We ran HSE06 with spin–orbit coupling on Sr2ZnP2 (Cmc2_1) and found that its n_i at 900 K is 4.1e+15 cm^-3.

We ran r2SCAN+U and HSE06 on BaMn2F6 (P-31m) and found that its electronic contribution to the dielectric constant is 2.12, its ε_0 − ε_∞ is 6.57, its refractive index (RI) is 1.46, its refractive index anisotropy (Δn) is 0.014, its sub-gap reflectivity R is 0.035 and its electronic polarizability is 9.77 Å³ per formula unit.

When hexagonal barium aluminate (P6_3) is calculated with r2SCAN meta-GGA, the Fröhlich polaron constant α of conduction electrons is 3.40, the electron polaron binding energy is 151 meV, the m*_pol (electron) is 0.96 m0, the hole Fröhlich coupling constant is 13.4 and the average ħω_LO is 42 meV.

When SrLaAl3O7 (Cmm2) is calculated with r2SCAN meta-GGA (remark: signs depend on the cell's orientation), the piezoelectric stress coefficient e15 is 0.35 C m⁻², the piezoelectric stress coefficient e24 is -0.51 C m⁻², the piezoelectric stress coefficient e31 is 0.12 C m⁻², the piezoelectric stress coefficient e32 is 0.05 C m⁻² and the piezoelectric stress coefficient e33 is 0.14 C m⁻².

We ran r2SCAN meta-GGA on RhAsP (P2_1/c) (temperature: 600 K) and found that its phonon frequency below which 50% of the heat is carried is 91 cm⁻¹ and its phonon frequency below which 90% of the heat is carried is 161 cm⁻¹.

When gadolinium hafnate (Fd-3m) is calculated with r2SCAN meta-GGA, the first-neighbor distance r(Hf–O) is 2.07 Å and the first-neighbor distance r(Gd–O) is 2.28 Å.

We ran r2SCAN meta-GGA on CaLa4Cu6S10 (P-1) and found that its wavenumber of the highest-lying longitudinal polar phonon is 335 cm⁻¹.

We ran r2SCAN+U on Mg2NiF6 (P4_2/mnm) and found that its 298 K rms displacement ⟨u_c²⟩^(1/2) of magnesium atoms is 0.071 Å, its root-mean-square displacement of magnesium perpendicular to the c axis at 298 K is 0.079 Å, its 298 K rms displacement ⟨u_c²⟩^(1/2) of nickel atoms is 0.067 Å, its root-mean-square displacement of nickel perpendicular to the c axis at 298 K is 0.073 Å, its 298 K rms displacement ⟨u_c²⟩^(1/2) of fluorine atoms is 0.083 Å and its root-mean-square displacement of fluorine perpendicular to the c axis at 298 K is 0.097 Å.

We ran r2SCAN with spin–orbit coupling on conduction electrons in Te2Se (R3m) (remark: The undoped crystal's own electrons and holes change the coefficient by 10 μV/K or more up to 10¹⁹ per cm³ at 600 K and up to 10²⁰ at 900 K, and the second set's often at heavier doping and lower temperature too. Those values hang on the gap, and on giving electrons and holes the same relaxation time. r2SCAN usually makes a gap too narrow. HSE06 gives these bands a gap of 0.41 eV) and found that its S at carrier concentration 1e+18 cm⁻³ and T = 900 K is -31 μV K⁻¹, its S at carrier concentration 1e+19 cm⁻³ and T = 900 K is -114 μV K⁻¹, its S at carrier concentration 1e+20 cm⁻³ and T = 900 K is -212 μV K⁻¹ and its S at carrier concentration 1e+21 cm⁻³ and T = 900 K is -83 μV K⁻¹.

When holes in Ba4Nb2WO12 (R3m) is calculated with HSE06 with spin–orbit coupling (remark: The holes are so heavy that they may hop rather than move in bands, which the calculation assumes), the S at carrier concentration 1e+18 cm⁻³ and T = 600 K is 833 μV K⁻¹, the S at carrier concentration 1e+19 cm⁻³ and T = 600 K is 635 μV K⁻¹, the S at carrier concentration 1e+20 cm⁻³ and T = 600 K is 436 μV K⁻¹ and the S at carrier concentration 1e+21 cm⁻³ and T = 600 K is 236 μV K⁻¹.

When Bi6ZnO8(SO4)2 (C2) is calculated with r2SCAN meta-GGA (remark: signs depend on the cell's orientation), the r32 (ionic) is 1.87 pm/V, the r43 (ionic) is 1.43 pm/V, the r22 (ionic) is 1.19 pm/V, the r61 (ionic) is 0.79 pm/V, the r52 (ionic) is -0.21 pm/V and the r63 (ionic) is 0.26 pm/V.

When zirconium monobromide (R-3m) is calculated with r2SCAN with spin–orbit coupling (remark: The undoped crystal's own electrons and holes change the coefficient by 10 μV/K or more up to 10²⁰ per cm³ at 300 K, up to 10²⁰ at 600 K and up to 10²⁰ at 900 K, and the second set's often at heavier doping and lower temperature too. Those values, of which some even have their sign reversed, hang on the gap, and on giving electrons and holes the same relaxation time. r2SCAN usually makes a gap too narrow. HSE06 gives these bands a gap of 0.14 eV), the n_i at 300 K is 9.1e+19 cm^-3, the n_i at 600 K is 2.1e+20 cm^-3 and the n_i at 900 K is 3.3e+20 cm^-3.